Calculated properties

tetragonal F5InNi2O in I41md / r²SCAN+U / maximum altermagnetic spin splitting 0.46 eV / avg. altermagnetic splitting ΔE_avg 0.110 eV / energy gain of the most stable altermagnetic configuration over the lowest non-altermagnetic one 1.7 meV per magnetic atom
orthorhombic Cl4FeNa2 in Pbam / r²SCAN+U / maximum altermagnetic spin splitting 0.06 eV / avg. altermagnetic splitting ΔE_avg 0.006 eV / energy gain of the most stable altermagnetic configuration over the lowest non-altermagnetic one 0.2 meV per magnetic atom
orthorhombic MnO2 (manganese dioxide) in Pbcn / r2SCAN / maximum altermagnetic spin splitting 0.29 eV / avg. altermagnetic splitting ΔE_avg 0.050 eV / energy gain of the most stable altermagnetic configuration over the lowest non-altermagnetic one 0.5 meV per magnetic atom
tetragonal CrF6LiMn in P-421m / r²SCAN+U / maximum altermagnetic spin splitting 0.29 eV / avg. altermagnetic splitting ΔE_avg 0.060 eV / energy gain of the most stable altermagnetic configuration over the lowest non-altermagnetic one 1.7 meV per magnetic atom
salesite basic copper iodate / r2SCAN / maximum altermagnetic spin splitting 0.14 eV / avg. altermagnetic splitting ΔE_avg 0.020 eV / energy gain of the most stable altermagnetic configuration over the lowest non-altermagnetic one 0.4 meV per magnetic atom
Co2Ge3Se4S4 in I-4 / r2SCAN / maximum altermagnetic spin splitting 0.47 eV / avg. altermagnetic splitting ΔE_avg 0.121 eV / energy gain of the most stable altermagnetic configuration over the lowest non-altermagnetic one 0.3 meV per magnetic atom
tetragonal CrO6SbTc in P-421m / r²SCAN+U / maximum altermagnetic spin splitting 0.14 eV / avg. altermagnetic splitting ΔE_avg 0.025 eV / energy gain of the most stable altermagnetic configuration over the lowest non-altermagnetic one 4.9 meV per magnetic atom
LiOsO2F2 in I41md / r2SCAN / maximum altermagnetic spin splitting 1.11 eV / avg. altermagnetic splitting ΔE_avg 0.269 eV / energy gain of the most stable altermagnetic configuration over the lowest non-altermagnetic one 45.9 meV per magnetic atom